{"compound": "NaCuSe", "space_group": "P63/mmc, #194", "method": "LDA", "elastic stiffness constant C44 [GPa]": 15.75, "Poisson's ratio (Hill)": 0.281, "longitudinal acoustic velocity (polycrystalline average) [km s⁻¹]": 4.143, "transverse sound velocity vt of the polycrystalline aggregate [km s⁻¹]": 2.286, "Debye characteristic temperature from elastic data [K]": 285.3}
{"compound": "FeNbF6", "space_group": "Fm-3m, #225", "method": "rVV10", "elastic stiffness constant C44 [GPa]": 11.74, "largest single-site spin moment (m_max) [Bohr magnetons]": 3.473, "Poisson's ratio (Hill)": 0.369, "longitudinal acoustic velocity (polycrystalline average) [km s⁻¹]": 5.835, "transverse sound velocity vt of the polycrystalline aggregate [km s⁻¹]": 2.661, "Debye characteristic temperature from elastic data [K]": 350.3}